{"compound": "Cu(111) (clean surface)", "system": "reaction HfCp2Cl2 → Hf(C5H5)2Cl* + Cl* (HfCp2Cl2 = dichlorobis(cyclopentadienyl)hafnium) at a full inhibitor layer of butanethiol (bound by BuSH → C4H9S* + ½ H2; 6.1 per nm²), less one molecule per cell,, 1.48 nm² supercell", "method": "r²SCAN+rVV10", "remark": "a surface atom is drawn up, over an unknown barrier; an unconfirmed saddle; its electronic state is in doubt; the inhibitors move aside, over an unknown barrier", "Bader atomic charge of the Cu atom taking part in the reaction, at the transition state [e]": 0.47, "Bader atomic charge of the Hf atom taking part in the reaction, at the transition state [e]": 1.94, "Bader atomic charge of the Cl atom taking part in the reaction, at the transition state [e]": -0.71}